Simulation summary

At the DFT (r2SCAN) level, CdZn2S3 (space group P63mc) shows a G_VRH of 26.49 GPa, an E_Hill of 70.58 GPa, an elastic tensor component C11 of 103.9 GPa, an elastic tensor component C12 of 52.43 GPa and an elastic tensor component C13 of 45.70 GPa.

According to SevenNet-l3i5+D3(BJ) (machine-learned potential), In4Te2SeS (space group P3m1) has a G_VRH of 9.91 GPa, an E_Hill of 26.56 GPa, an elastic tensor component C11 of 50.14 GPa, an elastic tensor component C12 of 25.61 GPa, an elastic tensor component C13 of 17.65 GPa and an elastic tensor component C33 of 34.59 GPa.

According to DFT (PBEsol), In3GaN4 (space group Amm2) (remark: doubtful) has a G_VRH of 59.26 GPa, an E_Hill of 156.4 GPa, a Poisson's ratio ν_H in the Hill approximation of 0.319, a Vickers hardness (empirical model) of 8.948 GPa, a longitudinal wave velocity of the polycrystalline aggregate of 5.743 km s⁻¹ and a polycrystalline shear wave velocity of 2.959 km s⁻¹.

According to MACE-MPA-0 (machine-learned potential), Ta2NbPN2 (space group Pm) has a G_VRH of 40.34 GPa, an E_Hill of 111.7 GPa, a Poisson's ratio ν_H in the Hill approximation of 0.384, a longitudinal wave velocity of the polycrystalline aggregate of 4.522 km s⁻¹, a polycrystalline shear wave velocity of 1.959 km s⁻¹ and a Debye temperature Θ_D from the average sound velocity of 276.5 K.